Computed values

When the splitting of adsorbed AlCl₃ into adsorbed AlCl₂ and one chlorine adatom on the Al-terminated (001) face of theta-phase CuAl₂ precovered with copper at an areal density of 21.9 atoms/nm² (supercell area of 1.46 nm²) is calculated with harmonic transition-state theory on rev-vdW-DF2 (remark: this method missed its lab check on clean surfaces' barriers; the layer has a lower arrangement that the search missed; the barrier may be too high, as the path starts above the reactants' lowest state; the saddle has no imaginary mode on a rigid slab; the surface itself rearranges; counts from the reactant's rearranged layer; the top may be too high, as its layer is in a higher form than the reactant's; the layer is metastable; the saddle is mainly another motion than the bond's breaking; may be too fast, as any rise to the separated fragments isn't counted), the log10 of the reactive sticking coefficient at 300 °C is 0.0.